First-principles data

PbN3Br (Pnma), C incorporated on the N sublattice (C_N) (site 3 of 3), 1 in 24
functional: revPBE0
remark: doubtful
calculated width of the largest electronic gap close to E_F: 2.236 eV